When Mn5CoSn6 in Immm is calculated with r2SCAN meta-GGA (remark: doubtful: it includes the strain energy of another functional's geometry), the formation enthalpy is 0.00 eV per atom.

We ran HSE06 hybrid DFT on Co2 In3 Mn1 in P4/mmm (remark: doubtful: it includes the strain energy of another functional's geometry) and found that its formation enthalpy is 0.17 eV per atom.

When Bi1 Ca1 In2 in P4/mmm is calculated with LAK, the formation enthalpy is -0.35 eV per atom.

When Y2Mn3RuSi4 in P-4m2 is calculated with r2SCAN meta-GGA, the formation enthalpy is -0.73 eV per atom.

We ran r2SCAN meta-GGA on BaSr3Hf4O12 in Amm2 (remark: doubtful) and found that its formation enthalpy is -3.74 eV per atom.

We ran BLYP on Bi5SiS4 in I4/m and found that its formation enthalpy is -0.07 eV per atom.

We ran PET-OMat-S (machine-learned potential) on Mo4 N4 Zr1 in I4/m and found that its formation enthalpy is -0.52 eV per atom.

When As2 B2 Ga1 N1 in P3m1 is calculated with SOGGA, the formation enthalpy is -0.20 eV per atom.

We ran optB88-vdW on Ga2 Nb1 V2 in P4/mbm (remark: doubtful: it includes the strain energy of another functional's geometry) and found that its formation enthalpy is -0.16 eV per atom.

When Mo1 Nb15 in Cmmm is calculated with MACE-MPA-0 (machine-learned potential), the formation enthalpy is -0.02 eV per atom.

We ran r2SCAN meta-GGA on Cu3 Na1 S2 in R-3m and found that its formation enthalpy is -0.38 eV per atom.

We ran MACE-MPA-0 (machine-learned potential) on Al6 Ni1 Pt1 Ti4 in Imm2 and found that its formation enthalpy is -0.54 eV per atom.

When Pb4 Te7 Zn3 in R3m is calculated with rMS-RPBEl (remark: doubtful: it includes the strain energy of another functional's geometry), the formation enthalpy is -0.23 eV per atom.

When Re1 S2 Se6 Sn3 in P3m1 is calculated with HSE06 hybrid DFT (remark: doubtful: it includes the strain energy of another functional's geometry), the formation enthalpy is -0.24 eV per atom.

We ran DFT (PBEsol) on ordered Cs0.75Na0.25NbO3 in Im-3m and found that its formation enthalpy is -2.44 eV per atom.

When Ba4 O7 S1 Sn2 in C2/m is calculated with r2SCAN meta-GGA, the formation enthalpy is -2.36 eV per atom.

When Fe1 La1 Si2 in Cmcm is calculated with SevenNet-l3i5 (machine-learned potential), the formation enthalpy is -0.68 eV per atom.

When C1 Ge3 Si1 in Imm2 is calculated with r2SCAN meta-GGA, the formation enthalpy is 0.36 eV per atom.

When Ca1 Ga1 Pd1 in P21/c is calculated with GAM (remark: doubtful: it includes the strain energy of another functional's geometry), the formation enthalpy is -0.47 eV per atom.

When Al3 As5 B1 Ga1 in R3m (R3m-ordered, unlike-pair fraction 7%) is calculated with HSE06 hybrid DFT, the formation enthalpy is -0.36 eV per atom.

In the lab, AgGaSe2 (I-42d) shows a formation enthalpy of -239.4 kJ/mol (298 K, EMF). We ran rSCAN on silver gallium selenide (AgGaSe2) in P42/m and found that its formation enthalpy is -0.46 eV per atom.

We ran HSE06 hybrid DFT on Al4 Cu2 Pt1 in C2/m and found that its formation enthalpy is -0.36 eV per atom.

When Cu1 Li1 Mg1 S1 Sn1 Te3 in P1 is calculated with r2SCAN meta-GGA, the formation enthalpy is -0.67 eV per atom.

When Al3InS4F4 in P3m1 is calculated with GAM (remark: doubtful: it includes the strain energy of another functional's geometry), the formation enthalpy is -1.57 eV per atom.